DFT results

K2HfH6 (#189), K interstitial (K_i)
functional: r2SCAN with HSE06 band edges
unpaired electron count at charge +1: 0.00
unpaired electron count at charge 0: 1

BaCa2Si3O9 (#2), P substitutional on Si (P_Si), site 2i at 0.23 0.74 0.48, in the growth that favours it most
functional: r2SCAN with HSE06 band edges
formation energy in the +1 charge state with the Fermi level at the valence band maximum: -2.98 eV
formation energy in the -1 charge state with the Fermi level at the valence band maximum: 6.42 eV